Calculated properties

1. the reaction RuCp2* + O* → Ru(cyclo[CCHCHCHCH])(Cp)* + OH* on Ru(10-11): optB88-vdW//rev-vdW-DF2 (remark: the same calculation in rev-vdW-DF2 missed its lab check) barrier height from the separately adsorbed reactants 1.12 eV
2. reaction Mo(N(CH3)2)* + H* → Mo* + HN(CH3)2* on Mo(321): RPBE//rev-vdW-DF2 (remark: the saddle is only one stage's, and another may be higher; the barrier may be too low, as DFT didn't follow the whole path; DFT didn't follow the whole path) barrier height from the separately adsorbed reactants 1.55 eV